Calculated properties

At the r2SCAN meta-GGA level, a neutral Mo vacancy (8-fold site) in Ta2Mo3 in I4/mmm (25-atom cell) shows an electronic DOS in a window of about ±0.4 eV centered on the Fermi energy of 0.570 states/eV per atom. According to r2SCAN+D3(BJ), Ta2NbMoS8 in Pmm2 has an electronic DOS in a window of about ±0.4 eV centered on the Fermi energy of 0.514 states/eV per atom. According to r2SCAN+SOC, Co<sub>4</sub>AsSb<sub>3</sub> in Pmm2 has an electronic DOS in a window of about ±0.4 eV centered on the Fermi energy of 0.661 states/eV per atom. At the rev-vdW-DF2 level, W substituting for Ti in TiIrSi in P31m (1 in 9) shows an electronic DOS in a window of about ±0.4 eV centered on the Fermi energy of 0.649 states/eV per atom. According to HISS, Nb<sub>3</sub>Ru in P4/mmm has an electronic DOS in a window of about ±0.4 eV centered on the Fermi energy of 0.436 states/eV per atom. At the DFT (PBEsol) level, Ag substituting for Au in CuPd6AuSn4 in P-3m1 (1 in 4) shows an electronic DOS in a window of about ±0.4 eV centered on the Fermi energy of 0.363 states/eV per atom. At the DFT (PBEsol) level, a substitutional Hf impurity at the Zr site (HfZr) (site 3 of 3) in Zr<sub>5</sub>Ru<sub>6</sub>Al in C2/m (1 out of 10) shows an electronic DOS in a window of about ±0.4 eV centered on the Fermi energy of 0.295 states/eV per atom. According to vdW-DF, a substitutional Al impurity at the Zn site (AlZn) in LaIrZn in P31m (1 out of 9) has an electronic DOS in a window of about ±0.4 eV centered on the Fermi energy of 0.512 states/eV per atom. At the SOGGA11 level, D88 Zr<sub>5</sub>Si<sub>3</sub> shows an electronic DOS in a window of about ±0.4 eV centered on the Fermi energy of 0.526 states/eV per atom. At the HSE06 hybrid DFT level, a neutral Ta vacancy (VTa) (14-fold site) in Ta<sub>8</sub>Cr in I4/mmm (simulation box of 27 atoms) shows an electronic DOS in a window of about ±0.4 eV centered on the Fermi energy of 0.979 states/eV per atom. According to r2SCAN meta-GGA, a substitutional Nb impurity at the Ta site (NbTa) in Ta<sub>2</sub>Ru<sub>5</sub>As in Pbam (1 out of 8) has an electronic DOS in a window of about ±0.4 eV centered on the Fermi energy of 0.456 states/eV per atom. According to r2SCAN+rVV10, a substitutional Cd impurity at the Au site (CdAu) in Ti<sub>3</sub>Co<sub>2</sub>Au<sub>3</sub> in P-62m (1 out of 9) has an electronic DOS in a window of about ±0.4 eV centered on the Fermi energy of 0.645 states/eV per atom.